Computed values

* As2Se3 [C2/m], Sn incorporated on the Se sublattice (Sn(Se)), 4i site, CN = 3 (As), mean d = 2.64 Å: r2SCAN+rVV10 minimum Sn–As interatomic distance in charge state 0 2.74 Å, off-centre displacement of the Sn atom at charge 0 0.18 Å, minimum Sn–As interatomic distance in charge state -2 2.70 Å, off-centre displacement of the Sn atom at charge -2 0.24 Å